Within rev-vdW-DF2, Cp adsorbed on Al-terminated Ni2Al3(10-11) is found to have a shortest bond from adsorbate C to surface Al of 2.04 Å and a longest C-C bond length within the adsorbate of 1.56 Å.